At the r2SCAN level, V<sub>4</sub>CrMn (No. 123) shows a length of lattice vector a of 2.893 Å, a unit-cell edge length c of 8.847 Å, a density of 6.970 g/cm^3, a mean nearest-neighbour distance of 2.486 Å, a minimum first-shell coordination distance d<sub>min</sub> of Cr of 2.491 Å and a longest Cr–X distance (X = first-shell neighbor) of 2.491 Å.